Calculated properties

Ag2Zn3 (I4/mmm); r²SCAN; reflectance dip wavelength: 600 nm; reflectance at the dip: 68 %
Th2ScB6C3 (P6/mmm); r²SCAN; reflectance dip wavelength: 440 nm; reflectance at the dip: 33 %
Pd2TaMg (P4/mmm); r²SCAN; reflectance dip wavelength: 410 nm; reflectance at the dip: 38 %
OsYPO (P4/nmm); r²SCAN; reflectance dip wavelength: 400 nm; reflectance at the dip: 31 %
Ba2CuZn3Ge4 (P-4m2); r²SCAN; reflectance dip wavelength: 670 nm; reflectance at the dip: 44 %
Au8Hf (I4/mmm); r²SCAN; reflectance dip wavelength: 490 nm; reflectance at the dip: 39 %
GaAu4Hf (Cmmm); r²SCAN; reflectance dip wavelength: 660 nm; reflectance at the dip: 49 %
TaTi3Sc2N6 (C2/m); r²SCAN; reflectance dip wavelength: 430 nm; reflectance at the dip: 12 %
Ga5Zn12Y2 (R-3m); r²SCAN; reflectance dip wavelength: 560 nm; reflectance at the dip: 67 %
ZrNiCu4 (F-43m); r²SCAN; reflectance dip wavelength: 490 nm; reflectance at the dip: 42 %
ZnPd12Mg3 (P4/mmm); r²SCAN; reflectance dip wavelength: 500 nm; reflectance at the dip: 58 %
CuBaF6 (R-3m); r²SCAN; reflectance dip wavelength: 690 nm; reflectance at the dip: 6 %
SnNi (P63/mmc); r²SCAN; reflectance dip wavelength: 440 nm; reflectance at the dip: 46 %
Al4AuPtBa2 (Amm2); r²SCAN; reflectance dip wavelength: 400 nm; reflectance at the dip: 36 %
Zr5Co4Ru (P4/mmm); r²SCAN; reflectance dip wavelength: 580 nm; reflectance at the dip: 46 %
RhO2 (P42/mnm); r²SCAN; reflectance dip wavelength: 630 nm; reflectance at the dip: 22 %